DFT results

DFT (r2SCAN) run on Ti5Ge3 (P63/mcm, hexagonal), Se in dilute solid solution (remark: it replaces Ge; with a chemical potential of -1.94 eV for the replaced atom) finished: enthalpy of dissolution of the solute from its elemental form = -2.30 eV
DFT (r2SCAN) run on anti-CdI2-type Ta2C, dilute F_C defect (remark: with a chemical potential of -2.09 eV for the replaced atom) finished: enthalpy of dissolution of the solute from its elemental form = -0.64 eV
DFT (r2SCAN) run on hexagonal Mn3Ge (P63/mmc), dilute Sb solute (remark: it replaces Ge; with a chemical potential of -0.48 eV for the replaced atom) finished: enthalpy of dissolution of the solute from its elemental form = 0.20 eV
DFT (r2SCAN) run on eta-AuSn4 (Ccce, orthorhombic), Mg in dilute solid solution (remark: it replaces Sn; with a chemical potential of 0.0 eV for the replaced atom) finished: enthalpy of dissolution of the solute from its elemental form = -0.68 eV
DFT (r2SCAN) run on β-brass (CuZn), Si in dilute solid solution (remark: it replaces Zn; with a chemical potential of -0.18 eV for the replaced atom) finished: enthalpy of dissolution of the solute from its elemental form = 0.13 eV
DFT (r2SCAN) run on HfAl4C4 (P-3m1, trigonal), Zr in dilute solid solution (remark: it replaces Hf; with a chemical potential of -2.23 eV for the replaced atom) finished: enthalpy of dissolution of the solute from its elemental form = -2.10 eV
DFT (r2SCAN) run on ScHf4N5 (I4/m, tetragonal), Te in dilute solid solution (remark: it replaces N; with a chemical potential of -3.46 eV for the replaced atom) finished: enthalpy of dissolution of the solute from its elemental form = 6.04 eV
DFT (r2SCAN) run on L12 Cu3Ag (Pm-3m), dilute Sn solute (remark: it replaces Ag; with a chemical potential of 0.0 eV for the replaced atom) finished: enthalpy of dissolution of the solute from its elemental form = -0.04 eV
DFT (r2SCAN) run on rock salt ScS, Al in dilute solid solution (remark: it replaces S; with a chemical potential of -4.1 eV for the replaced atom) finished: enthalpy of dissolution of the solute from its elemental form = 0.09 eV
DFT (r2SCAN) run on BaMg2Ge2 (I4/mmm, tetragonal), dilute B_Ge defect (remark: with a chemical potential of -0.59 eV for the replaced atom) finished: enthalpy of dissolution of the solute from its elemental form = 1.80 eV
DFT (r2SCAN) run on C14 Laves phase TiFe2, Sn in dilute solid solution (remark: it replaces Ti; with a chemical potential of -0.63 eV for the replaced atom) finished: enthalpy of dissolution of the solute from its elemental form = -0.07 eV
DFT (r2SCAN) run on Hf2C (Fd-3m, cubic), Si in dilute solid solution (remark: it replaces C; with a chemical potential of -2.32 eV for the replaced atom) finished: enthalpy of dissolution of the solute from its elemental form = 0.53 eV